First-principles data

Calculations on substitutional Sn on the Bi site in R-phase BiFeO₃ (1 out of 6) with DFT (PBEsol) yield a calculated maximum gap around the Fermi energy of 0.300 eV and a calculated gap between the highest occupied and lowest unoccupied levels of 0.000 eV. Calculations on Ge₂SiC (11-20) (space group P3m1) (3.6 Å thick) with DFT (PBE) yield a surface formation energy of 0.5 J m⁻². With PET-OMAD-S (machine-learned potential), we obtain for Mo₃GeSi₅ (space group Cm) a ΔH_f of -0.5 eV per atom. With PBE+D3(BJ), we obtain for ordered Li₂Se₀.₇₅S₀.₂₅ (space group Pm-3m) (remark: doubtful: it includes the strain energy of another functional's geometry) a ΔH_mix relative to Li₂Se (Fm-3m) and Li₂S (Fm-3m) of 5.269 meV atom⁻¹. With DFT (PBEsol), we obtain for Cr₂VO₄ (space group Fd-3m) a volume of 10 Å³/atom. Calculations on IrRhPd₂ (space group C2/m) with PET-OMAD-S (machine-learned potential) yield a volume of 14 Å³/atom. With r2SCAN+D3(BJ), we obtain for a sheet of YSbI6 (space group R3) (1 layer) a calculated minimum vertical band gap of 3.010 eV. Calculations on a neutral Cl vacancy in LiCl (space group Immm) (32-atom supercell at +1.6% equibiaxial strain parallel to (110), Cl-rich growth conditions) with DFT (PBEsol) yield a defect formation enthalpy ΔH_f of 4.6 eV. With r2SCAN meta-GGA, we obtain for a neutral F interstitial in perovskite KZnF3 (space group Pm-3m) (35-atom cell) a largest displacement magnitude among host-lattice atoms of 1.119 Å. With DFT (PBEsol), we obtain for Fe₂Co₃Ga (110) (space group P4/mmm) (4.0 Å thick) a total magnetic moment per atom of 1.6 μ_B/atom. Calculations on a 2D form of Bi₂TeSSe with DFT (PBE) yield an ionization energy of 5.9 eV. With DFT (PBEsol), we obtain for PdAu₄ (001) (space group C2/m) (12.0 Å thick) an electronic density of states near the Fermi level (within about 0.2 eV) of 0.377 states/eV per atom. Calculations on the (11-20) surface of Hg5SSe4 (space group R3m) (6.5 Å film) with r2SCAN meta-GGA yield an ionization energy of 5.5 eV. Calculations on ordered NiGe₀.₂₅Si₀.₇₅ (space group Pm) with r2SCAN meta-GGA yield an electronic density of states near the Fermi level (within about 0.4 eV) of 0.275 states/eV per atom. With PBEsol0, we obtain for a neutral O vacancy (site 2 of 3) in beta-Y₂Si₂O₇ (space group C2/m) (33-atom supercell) a calculated maximum gap around the Fermi energy of 5.996 eV and a calculated gap between the highest occupied and lowest unoccupied levels of 5.996 eV. Calculations on CdAs₂O₆ (11-20) (space group P-31m) (7.3 Å thick) with AM05 yield a calculated E_gap of 1.5 eV.